r²SCAN predicts that CaZrIr (#129) has a DOS(EF) of 1.20 per eV per atom.